Calculated properties

## ErPdGa2 in Cmcm
r2SCAN meta-GGA results
volume per atom: 17.9 A^3/atom

## CsMgSb in P4/nmm
r2SCANh results
volume per atom: 36.5 A^3/atom

## Ti6InGa2 in C2/m
r2SCAN meta-GGA results
volume per atom: 17.0 A^3/atom

## ZrCuGe in I4/mmm
DFT (PBEsol) results
volume per atom: 15.9 A^3/atom